First-principles data

Formula; System; Theory; Remark; Result
sulfur-doped 2H-WSe₂ (P63/mmc) at a doping level of 6.7×10²⁰ atoms/cm³ (2.08% Se-site substitution); bulk layered host at its undoped r2SCAN+rVV10 lattice constants, regularly spaced neutral dopants, without spin-orbit effects; HSE06 on r2SCAN+rVV10 geometries; not checked against measurements; "free carriers per dopant in the host bands 0.00; calculated energy gap of the pure host crystal 1.497 eV; energy separation of filled and empty bands in the doped crystal at the calculated k-points 1.499 eV"
Zn₂SnO₄ (P₄₁₂₂) with 12.5% of the Sn sites occupied by Ge (1.5×10²¹ cm⁻³); periodically doped with neutral impurities, r2SCAN cell parameters from before doping, excluding SOC; LAK on r2SCAN geometries; not checked against measurements; free carriers per dopant in the host bands 0.00